* Zr$_2$Tc [No. 63], (021) facet: r2SCAN workfunction 3.31 eV
* Mn$_6$GeSi [No. 123], (100) facet: r2SCAN surface energy 1.88 J/m²
* Sr$_2$Ga$_2$F$_{10}$·H$_2$O [No. 64]: DD-r²SCANH with spin-orbit coupling DD-r2SCANH minimum direct gap minus fundamental gap 0.00 eV
* In31PTe32S16 [Cm]: HSEsol mean atomic volume 32.2 A^3/atom
* Dy2Mo3O12 [P-421m]: HSE06 (remark: 4f moments left out) magnetic moment per atom 0.00 μB per atom
* BiGeTe$_3$ [No. 162], (0001) facet: band alignment in G0W0 (on r²SCAN's bands) quasiparticle ionisation energy (IE) from G_0W_0 5.53 eV, depth of the G0W0 quasiparticle conduction band edge below the vacuum level 4.68 eV, G0W0 valence band offset (hole barrier) from InP at the most stable surface -0.46 eV, G0W0 limiting barrier height from InP -0.46 eV, G0W0 conduction band offset relative to InP for the most stable surface -0.15 eV
* NiCuAl [No. 63]: r²SCAN with the RPA's correction mean energy of a vacancy set including the random-phase approximation correction 1.20 eV
* Cs$_4$Mn$_3$Cl$_{10}$ [No. 139]: r²SCAN+U+rVV10 mass density 3.62 g/cc, decomposition energy ΔE$_d$ (compound minus competing phases) 2 meV atom⁻¹
* BaBe$_3$O$_4$ [No. 190]: r2SCAN mean atomic volume 10.8 A^3/atom
* HoScRh$_8$B$_8$ [No. 115], (001) facet: RPBE C adsorption energy (RPBE) 2.30 eV
* Ca$_2$Fe$_7$O$_{11}$ [No. 12]: r²SCAN+rVV10 mean atomic volume 10.4 A^3/atom
* Mg3ZnS4 [P3m1]: r2SCAN bulk modulus B 63 GPa
* LiGe2N3 [Cmc21]: r2SCAN hydrogenic donor binding energy 58.1 meV, effective donor Bohr radius a$_D$ 13.6 Å, total (electronic + ionic) dielectric constant ε$_0$ for screening of a point charge 9.1
* lithium tetrachloroaluminate [No. 112]: r2SCAN rigidity modulus 4 GPa, elastic modulus 12 GPa
* CuAuInAlSe$_4$ [No. 82]: HSE06+D3 (remark: with spin-orbit coupling) decomposition energy ΔE$_d$ (compound minus competing phases) 51 meV atom⁻¹
* Tl$_7$S$_5$ [No. 12], (20$\bar{3}$) facet: r2SCAN surface energy 0.11 J/m²
* magnesium germanium arsenide [No. 122]: HSEsol magnetic moment per atom 0.00 μB per atom
* ScHf$_2$N$_3$ [No. 164]: revTPSS mean atomic volume 11.5 A^3/atom
* Ni5SbSe2 [I4/mmm], no spin: r²SCAN+rVV10 mean atomic volume 15.2 A^3/atom
* SrSi$_4$O$_9$ [No. 150]: r2SCAN mean atomic volume 11.3 A^3/atom
* double perovskite calcium orthotellurate: G0W0@r²SCAN calculated G₀W₀ gap 6.41 eV
* CaIn2O4 [Pnma], (201) surface: r2SCAN surface energy 1.36 J/m²
* C$_4$O$_2$S$_4$ [No. 14], cadmium interstitial: the study of a defect in DD-RSH-CAM (with r²SCAN+rVV10's lattice and size correction) donor level below the CBM (DD-RSH-CAM) 2.88 eV, DD-RSH-CAM depth of the defect's deepest level from the nearer band edge 1.92 eV
* BeSiAs$_2$ [No. 33], (320) facet: r²SCAN+rVV10 (remark: may be polar) surface energy 1.10 J/m²